Computed values

r²SCAN predicts that SnPbTe<sub>2</sub> (space group R-3m, #166) has a computed electronic band gap of 0.6 eV.
r2SCAN+U predicts that Li4Ni(PO4)2 (space group P21/c) has a computed electronic band gap of 3.9 eV.
HSE predicts that Mg<sub>3</sub>SeS<sub>2</sub> (space group P-3m1, #164) has a computed electronic band gap of 3.0 eV.
r²SCAN gives Fe<sub>11</sub>WTb (space group Imm2, #44) (remark: 4f levels left out) a computed electronic band gap of 0.0 eV.
r²SCAN gives Ca3MoO6 (space group R-3) a computed electronic band gap of 3.0 eV.
DD-r2SCANH with spin-orbit coupling gives ZnAlON (space group Pmc21) a computed electronic band gap of 4.4 eV.
r2SCAN+rVV10 predicts that Bi<sub>2</sub>Au<sub>6</sub>Ca (space group P3m1, #156) has a computed electronic band gap of 0.0 eV.
HSE predicts that ordered MgTe<sub>0.5</sub>Se<sub>0.5</sub> (space group P-4m2, #115) has a computed electronic band gap of 2.8 eV.
HSE predicts that HgTl5Te2 (space group Pbam) has a computed electronic band gap of 0.0 eV.
HSE predicts that InCd<sub>2</sub>AgS<sub>4</sub> (space group I-42m, #121) has a computed electronic band gap of 1.8 eV.
r²SCAN gives Ga<sub>4</sub>HfC<sub>4</sub> (space group P-3m1, #164) a computed electronic band gap of 0.0 eV.
an optimally tuned hybrid with spin-orbit coupling gives Pb<sub>4</sub>SiS<sub>6</sub> (space group Cc, #9) a computed electronic band gap of 2.0 eV.
DD-RSH-CAM with spin-orbit coupling gives CuPt-ordered Ga<sub>0.5</sub>Al<sub>0.5</sub>As a computed electronic band gap of 1.8 eV.
HSE gives orthorhombic perovskite barium titanium oxide a computed electronic band gap of 3.8 eV. When BaTiO3 (perovskite) is measured, the band gap is 3.4 eV (thermal gap (electron-hole ionisation enthalpy), extrapolated to 0 K).
revTPSS gives ZnLa<sub>6</sub>Si<sub>2</sub> (space group P-62m, #189) a computed electronic band gap of 0.0 eV.
GGA-PBEsol gives GaAg<sub>3</sub>Sc<sub>4</sub> (space group P4/mmm, #123) a computed electronic band gap of 0.0 eV.
DD-r2SCANH predicts that sodium hexatitanate (space group C2/m, #12) has a computed electronic band gap of 5.3 eV. As measured, it has a band gap of 3.5 eV (powder).
HSE predicts that InGeTe<sub>3</sub> (space group R-3, #148) has a computed electronic band gap of 1.0 eV.
HSE predicts that BaAs (space group P-62m) has a computed electronic band gap of 0.9 eV.
G0W0 with spin-orbit coupling gives SrNb6O16 (space group Cm) a computed electronic band gap of 4.0 eV.
r²SCAN gives ZnSc<sub>2</sub>Y (space group Pnma, #62) a computed electronic band gap of 0.0 eV.
HSE gives Au<sub>3</sub>K<sub>3</sub>Sb<sub>2</sub> (space group R-3m, #166) a computed electronic band gap of 1.5 eV.
r²SCAN predicts that In<sub>6</sub>Ni<sub>3</sub>La (space group Pmmn, #59) has a computed electronic band gap of 0.0 eV.
r2SCAN+rVV10 gives Ni4InSb (space group P-6m2) a computed electronic band gap of 0.0 eV.
HSE predicts that dibarium trisilicate (space group P2<sub>1</sub>/c, #14) has a computed electronic band gap of 6.3 eV.
an optimally tuned hybrid with spin-orbit coupling predicts that GaGeO3 (space group P-31m) has a computed electronic band gap of 4.8 eV.
HSE gives BeAl2Te4 (space group I-4) a computed electronic band gap of 2.5 eV.
HSE gives ordered ZnTe<sub>0.5</sub>Se<sub>0.5</sub> (space group R3m, #160) a computed electronic band gap of 1.5 eV. As measured, ZnTe0.5Se0.5 (alloy, F-43m) has a band gap of 2.3 eV.
r2SCAN+rVV10 predicts that ZrInS<sub>2</sub> (space group P-3m1, #164) has a computed electronic band gap of 0.0 eV.
GW (G0W0@HSE06) gives KNa2Sb (space group Fm-3m) (start: HSE06) a computed electronic band gap of 2.0 eV. Experiment gives it a band gap of 1.0 eV.
r²SCAN gives Ni<sub>4</sub>ZrP<sub>2</sub> (space group P4<sub>2</sub>/mnm, #136) a computed electronic band gap of 0.0 eV.
r²SCAN predicts that MgC<sub>4</sub>N<sub>2</sub>H<sub>4</sub>Cl<sub>2</sub> (space group Cmmm, #65) has a computed electronic band gap of 3.0 eV.